Formula; Space group; System; Method; Remark; Result; measured
In2Al2N3As; Cmm2; at 1.5 GPa; HSE12; -; calculated smallest direct gap 0.251 eV; -
K2TeBr4I2; C2/m; -; r2SCAN; -; calculated smallest direct gap 2.311 eV; -
B5N4P; I-4m2; -; AM05; -; calculated smallest direct gap 1.262 eV; -
Tl2Ga2Se3Te; R3m; +0.8% biaxial strain in the (0001) plane; HSE06+D3(BJ); -; "calculated smallest direct gap 0.395 eV; energy relative to the unstrained cell 0.976 meV/atom; mean in-plane stress, positive in tension 0.702 GPa"; -
SnCa3Te4; I-42m; -; mBEEF; -; calculated smallest direct gap 1.949 eV; -
GaAlPSb; P-4m2; at 4.5 GPa; LDA; -; calculated smallest direct gap 0.384 eV; -
zinc-blende indium monophosphide; -; -; WC; -; calculated smallest direct gap 0.452 eV; band gap 1.35 eV (sphalerite, at Γ)
AgMgAsO4; Cmcm; -; HSE06; -; calculated smallest direct gap 3.769 eV; -
Mn2La2O3Te2; I4/mmm; with the lattice vectors of La2Mn2O3Se2; HSE06; -; "calculated smallest direct gap 2.174 eV; largest spin moment on one atom 4.158 μB"; -
AlBAs2; R3m; -1% uniaxial strain along [1-100]; HSE06; -; "calculated smallest direct gap 1.391 eV; energy relative to the unstrained cell 0.947 meV/atom; uniaxial stress, positive in tension -1.659 GPa"; -
Cd4N2BrI; R-3m; with the lattice vectors of Ca4N2BrI; B3LYP+SOC; doubtful: the k-points may have missed a band edge, or a crossing of bands; calculated smallest direct gap 0.353 eV; -
Rh4S3OCl4; P3m1; -; BEEF-vdW; doubtful: it relaxed to a cell whose proportions differ from the given one's by over 8%; calculated smallest direct gap 1.181 eV; -
alpha-lithium aluminium oxide; R-3m; -; HSE06@PBE; -; calculated smallest direct gap 8.416 eV; -
InLaSe2; Pmn21; -; RS-DDH+SOC; -; calculated smallest direct gap 1.544 eV; -
TiSn2S3Se3; P3m1; -; OFR2; -; calculated smallest direct gap 0.477 eV; -
BiNa2KO4; I-42m; -; DD-RSH-CAM; -; calculated smallest direct gap 4.881 eV; -
Sc2ZnSnO6; R3; -; GW (G0W0@r²SCAN); -; calculated smallest direct gap 5.152 eV; -
Ga4NP2As; I-42m; strained +5.4% in shear between [110] and [001]; HSE06; -; "calculated smallest direct gap 1.337 eV; energy relative to the unstrained cell 13.53 meV/atom; shear stress 4.407 GPa"; -
Cd2Zn2Se3Te; C2; -; HSE06; -; "calculated smallest direct gap 1.706 eV; hole mass (harmonic mean over directions) 0.286 m_e"; -
V2YLaO8; I-4m2; at p = 12 GPa; M06-SX; -; calculated smallest direct gap 5.358 eV; -
AlIn2As2Sb; Imm2; -; B3PW91; -; calculated smallest direct gap 0.929 eV; -
PdGeS4; P2/m; -; HSE06; -; calculated smallest direct gap 1.505 eV; -
K2HfCl2I4; C2/m; +1.2% uniaxial strain along [001]; evGW@r²SCAN; -; calculated smallest direct gap 5.058 eV; -
MgAuCsTe2; Cmme; (010)-plane biaxial strain: -1.5%; rSCAN; -; calculated smallest direct gap 2.634 eV; -